Relaxed structures from a DFT study of MoCl4 adsorbed on Si-terminated Mo3Si(110) precovered with 7.4 CH3 per nm²

They can include metastable forms and reference structures, such as a clean host or a free molecule. Learned potentials proposed many of the starting structures, and made any amorphous part.

A slab (C10Cl4H30Mo49Si24, net moment 1.1 μB), relaxed in rev-vdW-DF2 with the first 32 atoms held:
117
Lattice="11.9807 0 0 -3.9936 11.2955 0 0 0 27.5" pbc="T T F"
Si 5.99 0 6
Si 9.984 1.412 6
Si 1.997 2.824 6
Si 5.99 4.236 6
Si -1.997 5.648 6
Si 1.997 7.06 6
Si 5.99 8.472 6
Si -1.997 9.884 6
Mo 0.499 0.706 6.865
Mo 3.494 0.706 6.865
Mo -0.499 3.53 6.865
Mo 8.486 3.53 6.865
Mo 4.493 6.354 6.865
Mo 7.488 6.354 6.865
Mo 0.499 9.178 6.865
Mo 3.494 9.178 6.865
Mo 7.987 0.706 7.729
Mo 5.99 2.118 7.729
Mo 3.994 3.53 7.729
Mo 1.997 4.942 7.729
Mo 0 6.354 7.729
Mo -1.997 7.766 7.729
Mo 7.987 9.178 7.729
Mo 5.99 10.589 7.729
Mo 1.498 2.118 8.594
Mo 10.483 2.118 8.594
Mo 6.489 4.942 8.594
Mo 9.485 4.942 8.594
Mo 2.496 7.766 8.594
Mo 5.491 7.766 8.594
Mo -1.498 10.589 8.594
Mo 1.498 10.589 8.594
Si 3.977 1.415 9.45
Si 7.965 2.8 9.436
Si 3.985 5.623 9.447
Si 7.997 7.098 9.391
Si -0.013 8.463 9.399
Si 4 9.899 9.425
Si -3.983 11.274 9.409
Si 0.01 4.228 9.452
Mo 9.45 0.655 10.347
Mo 5.419 3.462 10.317
Mo 1.466 6.283 10.338
Mo -1.468 6.391 10.345
Mo 6.507 0.799 10.373
Mo 2.535 3.593 10.398
Mo -2.531 9.101 10.4
Mo 6.554 9.245 10.377
Mo 8.019 4.945 11.042
Mo 1.976 0.693 11.127
Mo -0.049 2.088 11.117
Mo 9.957 3.486 11.117
Mo 6.004 6.406 11.077
Mo 3.991 7.757 11.093
Mo 1.989 9.152 11.062
Mo -0.002 10.573 11.08
Mo 0.4 4.931 12.038
Mo -0.398 7.789 11.997
Mo 4.431 10.531 11.957
Mo 8.354 7.514 12.109
Mo 7.653 10.757 12.136
Mo 4.364 1.985 12.157
Mo 7.504 2.236 12.212
Mo 3.599 5.04 12.24
Si 6.094 4.382 12.548
Si 1.945 11.202 12.73
Si 1.88 2.779 12.771
Si 2.135 7.169 12.811
Si 5.94 8.464 12.767
Si -1.879 9.91 12.784
Si 9.966 1.4 12.902
Si 9.869 5.518 12.894
C -0.5 6.353 13.89
H -0.108 7.399 13.983
H 0.347 5.682 14.18
C 8.286 7.406 14.304
C 7.809 10.59 14.312
H 8.64 3.961 14.417
C 9.471 4.654 14.537
H 7.685 6.51 14.524
C 2.323 10.666 14.518
H 0.356 0.224 14.552
Cl 4.025 1.638 14.601
C 1.252 2.833 14.578
H 0.233 3.242 14.59
Mo 5.415 3.557 14.596
C 5.383 8.417 14.591
H 2.039 9.623 14.602
C -1.281 9.871 14.608
H -0.184 9.86 14.602
Cl 7.266 2.095 14.733
Cl 3.582 5.045 14.729
C 2.018 7.443 14.734
H 4.447 8.978 14.694
H 8.386 9.777 14.744
H 3.4 10.748 14.73
C 10.078 1.524 14.823
H 10.368 4.096 14.834
H -1.155 6.328 14.772
H 9.242 7.311 14.837
H 7.773 8.242 14.773
H 6.843 10.609 14.813
H 5.196 7.363 14.851
H 1.208 1.805 14.968
H 1.261 8.183 15.019
H 2.988 7.773 15.121
H -1.606 10.772 15.148
H 11.108 1.495 15.177
H 9.607 2.419 15.216
H 1.889 3.421 15.244
H -1.649 8.995 15.159
H 9.549 0.662 15.258
H 1.759 6.524 15.269
H 6.104 8.827 15.306
H 1.79 11.255 15.273
H 9.219 5.343 15.352
Cl 6.423 4.917 16.197

A slab (C10Cl4H30Mo49Si24, net moment 1.3 μB), relaxed in rev-vdW-DF2 with the first 32 atoms held:
117
Lattice="11.9807 0 0 -3.9936 11.2955 0 0 0 27.5" pbc="T T F"
Si 5.99 0 6
Si 9.984 1.412 6
Si 1.997 2.824 6
Si 5.99 4.236 6
Si -1.997 5.648 6
Si 1.997 7.06 6
Si 5.99 8.472 6
Si -1.997 9.884 6
Mo 0.499 0.706 6.865
Mo 3.494 0.706 6.865
Mo -0.499 3.53 6.865
Mo 8.486 3.53 6.865
Mo 4.493 6.354 6.865
Mo 7.488 6.354 6.865
Mo 0.499 9.178 6.865
Mo 3.494 9.178 6.865
Mo 7.987 0.706 7.729
Mo 5.99 2.118 7.729
Mo 3.994 3.53 7.729
Mo 1.997 4.942 7.729
Mo 0 6.354 7.729
Mo -1.997 7.766 7.729
Mo 7.987 9.178 7.729
Mo 5.99 10.589 7.729
Mo 1.498 2.118 8.594
Mo 10.483 2.118 8.594
Mo 6.489 4.942 8.594
Mo 9.485 4.942 8.594
Mo 2.496 7.766 8.594
Mo 5.491 7.766 8.594
Mo -1.498 10.589 8.594
Mo 1.498 10.589 8.594
Si 3.985 1.422 9.442
Si 7.978 2.823 9.416
Si 0.015 4.222 9.415
Si 7.993 7.098 9.398
Si -0.013 8.456 9.417
Si 4.002 9.897 9.429
Si 7.988 11.274 9.414
Si 3.972 5.62 9.45
Mo 9.462 0.671 10.349
Mo 6.534 0.803 10.338
Mo 5.426 3.469 10.31
Mo -1.464 6.392 10.339
Mo 2.551 3.584 10.428
Mo 1.462 6.25 10.361
Mo -2.546 9.121 10.397
Mo 6.518 9.254 10.408
Mo 1.987 9.155 11.044
Mo 1.995 0.698 11.117
Mo -0.013 2.103 11.121
Mo 9.989 3.518 11.116
Mo 8.021 4.962 11.055
Mo 5.989 6.404 11.075
Mo 3.958 7.738 11.101
Mo 0.017 10.602 11.081
Mo -0.467 7.834 11.952
Mo 4.439 10.508 11.979
Mo 7.62 2.295 12.1
Mo 0.339 4.765 12.107
Mo 8.317 7.573 12.098
Mo 7.662 10.772 12.133
Mo 4.431 2.001 12.158
Mo 3.62 5.047 12.279
Si 6.098 4.35 12.557
Si 1.982 7.093 12.737
Si 2.004 11.24 12.655
Si 1.92 2.707 12.841
Si 9.919 5.592 12.841
Si 5.881 8.421 12.8
Si -1.886 9.941 12.781
Si 9.987 1.409 12.888
H 3.824 10.283 14.196
C 0.311 4.88 14.294
C 8.201 7.604 14.288
C 7.787 10.636 14.31
C 2.811 10.744 14.312
H 0.27 0.302 14.537
H -0.287 3.99 14.513
H 7.692 6.656 14.503
C 1.583 7.598 14.538
Cl 4.427 1.566 14.632
Cl 7.391 2.554 14.58
Mo 5.283 3.756 14.646
C 9.473 5.097 14.627
H 0.692 8.244 14.569
H 4.228 8.182 14.606
C 5.32 8.245 14.617
C -1.241 9.905 14.59
H -0.166 10.121 14.556
C 1.639 2.315 14.688
H 8.391 4.972 14.705
Cl 3.479 5.257 14.746
C 10.073 1.599 14.801
H 1.279 4.751 14.777
H -0.189 5.733 14.755
H 9.18 7.586 14.775
H 7.615 8.379 14.772
H 8.405 9.868 14.763
H 2.191 9.978 14.788
H 6.809 10.601 14.796
H 1.937 1.28 14.87
H 0.579 2.432 14.915
H 9.943 4.144 14.854
H 2.425 8.172 14.94
H 6.925 0.3 14.988
H 9.684 2.556 15.14
H 5.707 7.315 15.053
H -1.398 8.931 15.077
H 11.079 1.477 15.201
H 1.411 6.752 15.205
H -1.723 10.666 15.218
H 9.444 0.82 15.259
H 5.621 9.085 15.26
H 2.204 2.959 15.372
H 9.794 5.815 15.391
Cl 6.228 5.002 16.37

A slab (C10Cl4H30Mo49Si24, net moment 1.3 μB), relaxed in rev-vdW-DF2 with the first 32 atoms held:
117
Lattice="11.9807 0 0 -3.9936 11.2955 0 0 0 27.5" pbc="T T F"
Si 5.99 0 6
Si 9.984 1.412 6
Si 1.997 2.824 6
Si 5.99 4.236 6
Si -1.997 5.648 6
Si 1.997 7.06 6
Si 5.99 8.472 6
Si -1.997 9.884 6
Mo 0.499 0.706 6.865
Mo 3.494 0.706 6.865
Mo -0.499 3.53 6.865
Mo 8.486 3.53 6.865
Mo 4.493 6.354 6.865
Mo 7.488 6.354 6.865
Mo 0.499 9.178 6.865
Mo 3.494 9.178 6.865
Mo 7.987 0.706 7.729
Mo 5.99 2.118 7.729
Mo 3.994 3.53 7.729
Mo 1.997 4.942 7.729
Mo 0 6.354 7.729
Mo -1.997 7.766 7.729
Mo 7.987 9.178 7.729
Mo 5.99 10.589 7.729
Mo 1.498 2.118 8.594
Mo 10.483 2.118 8.594
Mo 6.489 4.942 8.594
Mo 9.485 4.942 8.594
Mo 2.496 7.766 8.594
Mo 5.491 7.766 8.594
Mo -1.498 10.589 8.594
Mo 1.498 10.589 8.594
Si 3.981 1.422 9.444
Si 7.972 2.818 9.428
Si 0.011 4.218 9.412
Si 3.969 5.62 9.447
Si 7.997 7.098 9.398
Si -0.01 8.458 9.426
Si 4.004 9.897 9.419
Si 7.994 11.274 9.412
Mo 9.463 0.672 10.341
Mo 6.523 0.799 10.348
Mo 5.421 3.473 10.307
Mo 1.455 6.251 10.349
Mo -1.467 6.395 10.345
Mo 2.55 3.589 10.43
Mo -2.534 9.116 10.411
Mo 6.536 9.248 10.395
Mo 1.993 9.18 11.046
Mo 1.995 0.697 11.118
Mo -0.017 2.104 11.119
Mo 9.986 3.517 11.117
Mo 8.021 4.966 11.057
Mo 5.985 6.401 11.074
Mo 3.96 7.745 11.082
Mo 0.025 10.609 11.098
Mo 4.448 10.525 11.949
Mo -0.466 7.84 11.97
Mo 7.61 2.265 12.1
Mo 0.333 4.762 12.096
Mo 8.298 7.57 12.108
Mo 7.647 10.772 12.123
Mo 4.43 2.004 12.159
Mo 3.626 5.063 12.286
Si 6.102 4.337 12.55
Si 1.992 7.086 12.684
Si 2.018 11.235 12.731
Si 1.913 2.704 12.835
Si 9.913 5.589 12.847
Si 5.873 8.426 12.78
Si -1.888 9.946 12.796
Si 9.976 1.402 12.895
C 0.311 4.902 14.277
C 8.121 7.609 14.292
C 7.754 10.638 14.305
C 1.352 7.653 14.385
H 0.266 7.89 14.357
H 0.243 0.3 14.535
H -0.277 4.007 14.504
H 7.629 6.652 14.504
H 4.126 8.203 14.517
H 3.33 10.044 14.526
C 2.533 10.803 14.528
Cl 4.386 1.659 14.629
Cl 7.376 2.613 14.59
C 5.215 8.315 14.574
C -1.303 9.946 14.622
H -0.214 10.067 14.609
C 1.605 2.331 14.681
Mo 5.273 3.825 14.651
H 8.404 5.005 14.74
C 9.483 5.138 14.651
Cl 3.456 5.312 14.746
H -0.192 5.748 14.747
H 1.872 8.571 14.661
C 10.055 1.617 14.803
H 1.283 4.783 14.754
H 9.101 7.609 14.781
H 7.523 8.374 14.779
H 8.366 9.862 14.754
H 6.776 10.61 14.793
H 1.913 1.303 14.881
H 0.537 2.431 14.878
H 9.966 4.2 14.914
H 6.897 0.393 15.053
H 9.683 2.589 15.121
H 5.616 7.42 15.07
H -1.549 9.012 15.148
H 1.685 10.404 15.103
H 11.048 1.474 15.226
H 1.482 6.905 15.173
H 5.458 9.191 15.192
H -1.738 10.773 15.197
H 9.395 0.86 15.257
H 2.142 2.992 15.37
H 9.8 5.886 15.387
Cl 6.213 5.087 16.364

A slab (C10Cl4H30Mo49Si24, net moment 1.3 μB), relaxed in rev-vdW-DF2 with the first 32 atoms held:
117
Lattice="11.9807 0 0 -3.9936 11.2955 0 0 0 27.5" pbc="T T F"
Si 5.99 0 6
Si 9.984 1.412 6
Si 1.997 2.824 6
Si 5.99 4.236 6
Si -1.997 5.648 6
Si 1.997 7.06 6
Si 5.99 8.472 6
Si -1.997 9.884 6
Mo 0.499 0.706 6.865
Mo 3.494 0.706 6.865
Mo -0.499 3.53 6.865
Mo 8.486 3.53 6.865
Mo 4.493 6.354 6.865
Mo 7.488 6.354 6.865
Mo 0.499 9.178 6.865
Mo 3.494 9.178 6.865
Mo 7.987 0.706 7.729
Mo 5.99 2.118 7.729
Mo 3.994 3.53 7.729
Mo 1.997 4.942 7.729
Mo 0 6.354 7.729
Mo -1.997 7.766 7.729
Mo 7.987 9.178 7.729
Mo 5.99 10.589 7.729
Mo 1.498 2.118 8.594
Mo 10.483 2.118 8.594
Mo 6.489 4.942 8.594
Mo 9.485 4.942 8.594
Mo 2.496 7.766 8.594
Mo 5.491 7.766 8.594
Mo -1.498 10.589 8.594
Mo 1.498 10.589 8.594
Si 3.981 1.422 9.444
Si 7.973 2.818 9.427
Si 0.011 4.218 9.412
Si 3.969 5.62 9.447
Si 7.997 7.098 9.398
Si -0.01 8.458 9.425
Si 4.003 9.897 9.42
Si 7.993 11.274 9.412
Mo 9.463 0.672 10.342
Mo 6.524 0.799 10.348
Mo 5.421 3.473 10.307
Mo -1.466 6.395 10.344
Mo 2.55 3.589 10.43
Mo 1.456 6.251 10.35
Mo -2.535 9.117 10.41
Mo 6.536 9.248 10.395
Mo 1.993 9.178 11.047
Mo 1.995 0.697 11.118
Mo -0.016 2.104 11.119
Mo 9.986 3.517 11.117
Mo 8.022 4.966 11.057
Mo 5.986 6.401 11.073
Mo 3.96 7.744 11.083
Mo 0.024 10.609 11.097
Mo -0.466 7.84 11.968
Mo 4.449 10.524 11.95
Mo 7.611 2.265 12.101
Mo 0.334 4.763 12.096
Mo 8.3 7.57 12.108
Mo 7.648 10.772 12.124
Mo 4.43 2.003 12.159
Mo 3.627 5.062 12.284
Si 6.103 4.338 12.55
Si 1.991 7.086 12.689
Si 2.017 11.235 12.729
Si 1.914 2.704 12.835
Si 9.913 5.59 12.847
Si 5.874 8.426 12.78
Si -1.888 9.946 12.795
Si 9.977 1.402 12.895
C 0.314 4.906 14.278
C 8.127 7.608 14.292
C 7.757 10.636 14.305
C 1.381 7.648 14.402
H 0.302 7.91 14.384
H 0.247 0.299 14.535
H -0.277 4.012 14.506
H 7.633 6.651 14.503
H 4.132 8.199 14.522
H 3.348 10.055 14.517
C 2.539 10.802 14.523
Cl 4.386 1.655 14.628
Cl 7.38 2.608 14.591
C 9.484 5.134 14.649
C 5.221 8.31 14.576
C -1.298 9.942 14.619
H -0.21 10.066 14.604
C 1.605 2.333 14.681
Mo 5.279 3.819 14.651
H 8.404 5.002 14.738
Cl 3.461 5.305 14.745
H -0.187 5.754 14.746
H 1.924 8.551 14.682
C 10.058 1.614 14.803
H 1.285 4.785 14.755
H 9.106 7.606 14.781
H 7.529 8.373 14.778
H 8.37 9.861 14.753
H 6.78 10.608 14.793
H 1.911 1.304 14.882
H 0.538 2.434 14.879
H 9.966 4.195 14.909
H 6.887 0.393 15.055
H 9.686 2.586 15.124
H 5.623 7.414 15.068
H -1.542 9.008 15.144
H 1.696 10.384 15.091
H 11.052 1.471 15.224
H 1.503 6.89 15.182
H 5.466 9.185 15.196
H -1.733 10.768 15.196
H 9.399 0.856 15.257
H 2.144 2.993 15.37
H 9.803 5.88 15.388
Cl 6.217 5.082 16.364

A slab (C10Cl4H30Mo49Si24), relaxed in rev-vdW-DF2 with the first 32 atoms held:
117
Lattice="11.9807 0 0 -3.9936 11.2955 0 0 0 27.5" pbc="T T F"
Si 5.99 0 6
Si 9.984 1.412 6
Si 1.997 2.824 6
Si 5.99 4.236 6
Si -1.997 5.648 6
Si 1.997 7.06 6
Si 5.99 8.472 6
Si -1.997 9.884 6
Mo 0.499 0.706 6.865
Mo 3.494 0.706 6.865
Mo -0.499 3.53 6.865
Mo 8.486 3.53 6.865
Mo 4.493 6.354 6.865
Mo 7.488 6.354 6.865
Mo 0.499 9.178 6.865
Mo 3.494 9.178 6.865
Mo 7.987 0.706 7.729
Mo 5.99 2.118 7.729
Mo 3.994 3.53 7.729
Mo 1.997 4.942 7.729
Mo 0 6.354 7.729
Mo -1.997 7.766 7.729
Mo 7.987 9.178 7.729
Mo 5.99 10.589 7.729
Mo 1.498 2.118 8.594
Mo 10.483 2.118 8.594
Mo 6.489 4.942 8.594
Mo 9.485 4.942 8.594
Mo 2.496 7.766 8.594
Mo 5.491 7.766 8.594
Mo -1.498 10.589 8.594
Mo 1.498 10.589 8.594
Si 3.986 1.429 9.419
Si 8.012 2.838 9.444
Si 0.024 4.245 9.428
Si 3.966 5.648 9.428
Si 0.02 8.472 9.389
Si 4.007 9.865 9.444
Si 7.966 7.049 9.453
Si 7.969 11.279 9.463
Mo 9.465 0.599 10.306
Mo 6.548 0.739 10.258
Mo 5.43 3.495 10.322
Mo -1.434 6.42 10.28
Mo -2.563 9.138 10.289
Mo 2.525 3.59 10.402
Mo 1.479 6.283 10.396
Mo 6.516 9.223 10.395
Mo 1.987 0.681 11.11
Mo 0.011 2.12 11.136
Mo 5.95 6.311 11.15
Mo 2.022 9.206 11.089
Mo 0.003 10.601 11.051
Mo 10.009 3.583 11.198
Mo 7.962 4.966 11.18
Mo 4.001 7.777 11.167
Mo 7.53 2.227 11.901
Mo -0.389 7.921 11.887
Mo 4.417 2.031 11.965
Mo 8.423 7.729 11.981
Mo 0.344 4.739 12.152
Mo 3.586 5.151 12.175
Mo 4.466 10.471 12.237
Mo 7.574 10.687 12.243
Si 9.986 1.355 12.639
Si 5.974 0.052 12.676
Si 1.985 2.735 12.827
Si -1.789 5.962 12.758
Si 2 7.166 12.794
Si -1.946 9.844 12.752
Si 5.806 4.113 12.905
Si 6.03 8.42 12.887
C 8.757 3.788 13.135
H 8.184 4.711 13.397
H 8.142 2.956 13.644
H 9.614 3.791 13.831
H 4.54 1.479 14.226
H 8.571 7.243 14.264
C 5.3 0.664 14.355
C 0.049 4.607 14.375
C 3.477 5.157 14.377
C 9.379 6.483 14.415
H -0.539 3.681 14.519
H 6.357 6.721 14.631
C 1.662 7.594 14.631
H -0.433 9.088 14.609
C -1.37 9.66 14.574
Cl 3.637 10.011 14.637
Mo 5.703 11.171 14.576
C 1.995 2.24 14.673
H 4.114 6.009 14.662
C 6.084 7.78 14.691
H 1.383 8.651 14.697
Cl 7.997 10.94 14.675
H 2.429 1.238 14.753
C 6.219 4.12 14.798
H 2.482 5.341 14.786
H 3.867 4.267 14.873
H 0.996 4.451 14.9
H -0.467 5.404 14.925
H 0.808 11.158 14.914
H 6.116 1.092 14.955
H 8.93 5.676 15.014
H -1.84 6.996 15.018
H -1.181 10.637 15.039
H 0.966 2.198 15.055
H 7.273 3.975 15.052
H 0.862 6.976 15.06
H 2.568 7.455 15.236
H 5.115 7.881 15.198
H -2.115 9.136 15.185
H 2.572 2.925 15.307
H 5.675 3.278 15.252
H 5.87 5.031 15.295
H 6.829 8.309 15.3
Cl 8.726 1.725 15.659
Cl 5.874 10.31 16.833

A slab (C10Cl4H30Mo49Si24, net moment 1.9 μB), relaxed in rev-vdW-DF2 with the first 32 atoms held:
117
Lattice="11.9807 0 0 -3.9936 11.2955 0 0 0 27.5" pbc="T T F"
Si 5.99 0 6
Si 9.984 1.412 6
Si 1.997 2.824 6
Si 5.99 4.236 6
Si -1.997 5.648 6
Si 1.997 7.06 6
Si 5.99 8.472 6
Si -1.997 9.884 6
Mo 0.499 0.706 6.865
Mo 3.494 0.706 6.865
Mo -0.499 3.53 6.865
Mo 8.486 3.53 6.865
Mo 4.493 6.354 6.865
Mo 7.488 6.354 6.865
Mo 0.499 9.178 6.865
Mo 3.494 9.178 6.865
Mo 7.987 0.706 7.729
Mo 5.99 2.118 7.729
Mo 3.994 3.53 7.729
Mo 1.997 4.942 7.729
Mo 0 6.354 7.729
Mo -1.997 7.766 7.729
Mo 7.987 9.178 7.729
Mo 5.99 10.589 7.729
Mo 1.498 2.118 8.594
Mo 10.483 2.118 8.594
Mo 6.489 4.942 8.594
Mo 9.485 4.942 8.594
Mo 2.496 7.766 8.594
Mo 5.491 7.766 8.594
Mo -1.498 10.589 8.594
Mo 1.498 10.589 8.594
Si 11.962 0.008 9.427
Si 3.992 1.41 9.423
Si 7.988 2.827 9.423
Si 0.02 4.224 9.427
Si 3.991 5.638 9.434
Si 7.98 7.071 9.426
Si 0.008 8.458 9.432
Si 3.996 9.895 9.432
Mo 6.55 0.764 10.331
Mo 5.428 3.475 10.333
Mo 1.491 6.286 10.339
Mo -1.447 6.408 10.311
Mo -2.54 9.123 10.313
Mo 6.493 9.244 10.338
Mo 9.401 0.648 10.395
Mo 2.58 3.592 10.399
Mo 1.992 0.692 11.12
Mo -0.001 2.113 11.103
Mo 9.989 3.542 11.123
Mo 8.011 4.966 11.084
Mo 5.98 6.344 11.122
Mo 2.009 9.193 11.115
Mo -0.023 10.568 11.088
Mo 3.994 7.765 11.176
Mo 4.38 1.986 12.011
Mo 7.599 2.25 12.01
Mo 0.432 4.872 11.971
Mo 8.461 7.689 11.971
Mo -0.481 7.852 11.988
Mo 7.546 10.643 11.973
Mo 3.642 5.142 12.241
Mo 4.351 10.399 12.226
Si 5.972 0.009 12.71
Si 6.014 4.225 12.711
Si 10.002 1.447 12.796
Si 1.978 2.782 12.79
Si -1.972 5.683 12.82
Si 1.955 7.051 12.793
Si 6.039 8.471 12.821
Si -2.023 9.846 12.83
H 4.417 1.477 14.203
H 7.551 2.709 14.182
C 5.161 0.635 14.334
C 6.824 3.567 14.322
C 3.666 5.118 14.467
C 1.385 7.659 14.523
H 0.37 8.106 14.461
C 4.326 10.428 14.454
C 6.295 7.913 14.637
C 10.311 1.549 14.682
C 1.643 2.721 14.673
C 9.891 5.453 14.723
H 4.243 6.023 14.725
H 6.863 6.971 14.667
H 3.762 9.514 14.713
C -2.005 10.181 14.723
H 7.431 4.363 14.775
H 0.58 11.114 14.776
H 1.097 1.791 14.882
H 10.85 2.486 14.877
H 4.175 4.262 14.933
H 2.683 5.209 14.945
H 2.055 8.441 14.911
H 5.31 10.347 14.932
H 3.808 11.278 14.921
H 10.927 0.711 15.047
H 6.084 3.206 15.05
H 1.024 3.569 15.01
H 9.663 4.412 14.996
H -1.631 11.187 14.956
H 5.897 1.003 15.062
H 5.323 7.748 15.127
H -3.029 10.092 15.12
H -1.127 5.729 15.183
H 9.118 6.111 15.154
H 1.33 6.83 15.245
H 6.849 8.678 15.199
H 9.371 1.548 15.251
H 2.575 2.733 15.254
H -1.384 9.438 15.25
Cl 6.761 5.679 17.491
Cl 3.697 7.802 17.517
Cl 7.042 9.385 17.982
Mo 5.788 7.541 18.308
Cl 5.619 7.255 20.526
